DFT results

crystal; case; functional; remark; result
amorphous InGaZnO4 of low density (5.53 g/cm³); O atom (neighbours Zn at 1.84 Å (which has 4 O), Zn at 1.87 Å (4 O), In at 2.11 Å (5 O)), defect-free, quenched sample 3, 1 eV broadening, energy scale calibrated to ZnO's measured peak; r2SCAN with a full core hole; "such values missed their lab check; a learned potential made the glass"; "O K-edge XANES onset energy at σ = 0.25 Mb 531.53 eV; O K-edge XAS centroid (528–548 eV) 538.71 eV; energy position of peak 1 of 5 in the O K-edge X-ray absorption near-edge structure 533.2 eV; energy of the 2nd of 5 peaks in the O K-edge XANES 536.7 eV; O K-edge absorption peak energy (3rd of 5 peaks) 538.9 eV; O K-edge XAS peak position (4th of 5 peaks) 544.5 eV"
amorphous oxide with a metal composition of In:Ga:Zn = 1:1:2; O atom (neighbours Zn at 2.03 Å (which has 4 O), Zn at 2.11 Å (4 O), In at 2.11 Å (6 O), In at 2.32 Å (6 O)), no defects, quench #4, broadening = 1 eV, energy calibrated to expt. ZnO peak; r2SCAN with a full core hole; "such values missed their lab check; a learned potential made the glass"; "O K-edge XANES onset energy at σ = 0.25 Mb 531.49 eV; O K-edge XAS centroid (528–548 eV) 538.11 eV; energy position of peak 1 of 4 in the O K-edge X-ray absorption near-edge structure 533.4 eV; energy of the 2nd of 4 peaks in the O K-edge XANES 536.9 eV; O K-edge absorption peak energy (3rd of 4 peaks) 540.1 eV; O K-edge XAS peak position (4th of 4 peaks) 545.6 eV"